Calculated properties

When the gas-phase dissociative ionization e⁻ + Zn(dmae) → Zn⁺ + dmae + 2 e⁻ (dmae: 2-dimethylaminoethoxo) is calculated with ωB97M-V//ωB97X-D3(BJ) (remark: not checked against measurements), the thermochemical threshold at 0 K is 11.04 eV.

When F⁺ fragment ion production via e⁻ + HfFCl2 → HfCl2 + F⁺ + 2e⁻ in the gas phase is calculated with ωB97M-V//ωB97X-D3(BJ) (remark: not checked against measurements), the thermochemical threshold at 0 K is 24.07 eV.

When the gas-phase dissociative ionization e⁻ + CH2SiMe3 → SiMe3 + CH2⁺ + 2 e⁻ (parent molecule: trimethylsilylmethyl radical) is calculated with PBE0-D3(BJ)//ωB97X-D3(BJ) (remark: not checked against measurements), the thermochemical threshold at 0 K is 14.72 eV.

When the gas-phase dissociative ionization e⁻ + ZnH(OtBu) → ZnH⁺ + OtBu + 2 e⁻ is calculated with PBE0-D3(BJ)//ωB97X-D3(BJ) (remark: not checked against measurements), the thermochemical threshold at 0 K is 11.55 eV.

We ran ωB97M-V//ωB97X-D3(BJ) on the gas-phase dissociative electron attachment e⁻ + Fe(iPr-amd) → Fe + iPr-amd⁻ (iPr-amd: N,N'-diisopropylacetamidinato) (remark: not checked against measurements; a ground state's spin is unsure) and found that its thermochemical threshold at 0 K is 0.74 eV.

We ran PBE0-D3(BJ)//ωB97X-D3(BJ) on the gas-phase dissociative ionization e⁻ + MePO3H2 → PO(OH)2 + CH3⁺ + 2 e⁻ (parent molecule: methylphosphonic acid) (remark: not checked against measurements) and found that its thermochemical threshold at 0 K is 13.85 eV.

When the gas-phase dissociative electron attachment e⁻ + BF3(PMe3) → BF2(PMe3) + F⁻ is calculated with ωB97M-V//ωB97X-D3(BJ) (remark: not checked against measurements), the thermochemical threshold at 0 K is 3.65 eV.

We ran ωB97M-V//ωB97X-D3(BJ) on the gas-phase dissociative electron attachment e⁻ + SiCl3(Me-amd) → SiCl2(Me-amd)⁻ (rearranged) + Cl (Me-amd: N,N'-dimethylacetamidinato) (remark: not checked against measurements) and found that its thermochemical threshold at 0 K is 2.44 eV.

We ran CCSD(T)//ωB97X-D3(BJ) on the gas-phase dissociative electron attachment e⁻ + C4H2 → CHCCC + H⁻ (parent molecule: butadiyne) (remark: not checked against measurements) and found that its thermochemical threshold at 0 K is 4.98 eV.

We ran ωB97M-V//ωB97X-D3(BJ) on the loss of H⁻ from OCH2CF3 on gas-phase electron attachment to leave neutral CF3CHO (parent molecule: 2,2,2-trifluoroethoxyl radical) (remark: not checked against measurements) and found that its thermochemical threshold at 0 K is 0.29 eV.

We ran r2SCAN-D4//ωB97X-D3(BJ) on the gas-phase ion-pair formation e⁻ + SiCpH2 → SiCpH⁺ + H⁻ + e⁻ (remark: not checked against measurements) and found that its thermochemical threshold at 0 K is 8.90 eV.

When the electron-impact fragmentation of ZrH2F gas into the cation ZrH2⁺ and the atomic anion F⁻ is calculated with r2SCAN-D4//ωB97X-D3(BJ) (remark: not checked against measurements), the thermochemical threshold at 0 K is 10.72 eV.

When the gas-phase dissociative electron attachment e⁻ + YCl2(NHMe) → YCl(NHMe) + Cl⁻ is calculated with ωB97M-V//ωB97X-D3(BJ) (remark: not checked against measurements), the thermochemical threshold at 0 K is 1.88 eV.

When the gas-phase dissociative electron attachment e⁻ + pyridine → C5H4N⁻ (SMILES [c]1ccncc1) + H is calculated with PBE0-D3(BJ)//ωB97X-D3(BJ) (remark: not checked against measurements), the thermochemical threshold at 0 K is 3.34 eV.

We ran B2GP-PLYP-D3(BJ)//ωB97X-D3(BJ) on S atom elimination from NbS2 upon gas-phase electron capture to leave the NbS⁻ anion (remark: not checked against measurements; a ground state's spin is unsure) and found that its thermochemical threshold at 0 K is 4.12 eV.

When the gas-phase dissociative electron attachment e⁻ + GaMe2(NC4H8) → GaMe2⁻ + NC4H8 (ligand: pyrrolidino) is calculated with B2GP-PLYP-D3(BJ)//ωB97X-D3(BJ) (remark: not checked against measurements), the thermochemical threshold at 0 K is 2.52 eV.

We ran B2GP-PLYP-D3(BJ)//ωB97X-D3(BJ) on the gas-phase dissociative electron attachment e⁻ + Al(SH)3 → Al(SH)2⁻ + SH (remark: not checked against measurements) and found that its thermochemical threshold at 0 K is 1.99 eV.

When the gas-phase dissociative electron attachment e⁻ + SiCl2(CO) → SiCl2⁻ + CO is calculated with CCSD(T)//ωB97X-D3(BJ) (remark: not checked against measurements), the thermochemical threshold at 0 K is -1.14 eV.

We ran PBE0-D3(BJ)//ωB97X-D3(BJ) on the gas-phase dissociative electron attachment e⁻ + SiMe3(NHtBu) → SiMe3⁻ + NHtBu (remark: not checked against measurements) and found that its thermochemical threshold at 0 K is 3.43 eV.

We ran r2SCAN-D4//ωB97X-D3(BJ) on dissociative electron attachment to gas-phase ClO producing O⁻ and Cl (remark: not checked against measurements) and found that its thermochemical threshold at 0 K is 1.46 eV.

We ran B2GP-PLYP-D3(BJ)//ωB97X-D3(BJ) on the gas-phase dissociative electron attachment e⁻ + GeH2(iBu) → GeH2 + iBu⁻ (remark: not checked against measurements) and found that its thermochemical threshold at 0 K is 2.11 eV.

When the reaction CF2I(g) + e⁻ → CFI⁺(g) + F(g) + 2e⁻ is calculated with PBE0-D3(BJ)//ωB97X-D3(BJ) (remark: not checked against measurements), the thermochemical threshold at 0 K is 13.46 eV.

When the gas-phase dissociative electron attachment e⁻ + TaEtCl3 → TaEtCl2 + Cl⁻ is calculated with B2GP-PLYP-D3(BJ)//ωB97X-D3(BJ) (remark: not checked against measurements; a ground state's spin is unsure), the thermochemical threshold at 0 K is 1.23 eV.

When the gas-phase dissociative ionization e⁻ + ZnEt2(PMe3) → ZnEt2 + PMe3⁺ + 2 e⁻ is calculated with r2SCAN-D4//ωB97X-D3(BJ) (remark: not checked against measurements), the thermochemical threshold at 0 K is 7.90 eV.

When the gas-phase dissociative ionization e⁻ + Ga(tBu)2 → Ga(tBu)⁺ + tBu + 2 e⁻ is calculated with r2SCAN-D4//ωB97X-D3(BJ) (remark: not checked against measurements), the thermochemical threshold at 0 K is 7.60 eV.

We ran ωB97M-V//ωB97X-D3(BJ) on the electron-impact fragmentation of CH2FI gas into the cation CHFI⁺ and the atomic anion H⁻ (remark: not checked against measurements) and found that its thermochemical threshold at 0 K is 11.51 eV.

When dissociative electron attachment to gas-phase P(NH2) giving NH2⁻ and P is calculated with PBE0-D3(BJ)//ωB97X-D3(BJ) (remark: not checked against measurements; a ground state's spin is unsure), the thermochemical threshold at 0 K is 2.65 eV.

We ran ωB97M-V//ωB97X-D3(BJ) on the loss of F⁻ from MoF2Cl2 on gas-phase electron attachment to leave neutral MoFCl2 (remark: not checked against measurements) and found that its thermochemical threshold at 0 K is 1.22 eV.

When the gas-phase ion-pair formation e⁻ + AsH2(OEt) → AsH2⁻ + OEt⁺ (rearranged) + e⁻ is calculated with ωB97M-V//ωB97X-D3(BJ) (remark: not checked against measurements), the thermochemical threshold at 0 K is 7.85 eV.

When the gas-phase dissociative electron attachment e⁻ + ReMe3 → ReMe2 + CH3⁻ is calculated with ωB97M-V//ωB97X-D3(BJ) (remark: not checked against measurements), the thermochemical threshold at 0 K is 2.48 eV.

We ran PBE0-D3(BJ)//ωB97X-D3(BJ) on the gas-phase dissociative ionization e⁻ + CF2=CH → C2HF + F⁺ + 2 e⁻ (parent molecule: 2,2-difluorovinyl radical) (remark: not checked against measurements) and found that its thermochemical threshold at 0 K is 20.33 eV.

We ran ωB97M-V//ωB97X-D3(BJ) on the gas-phase ion-pair formation e⁻ + SiH(NHtBu)2 → Si(NHtBu)2⁺ + H⁻ + e⁻ (remark: not checked against measurements) and found that its thermochemical threshold at 0 K is 8.27 eV.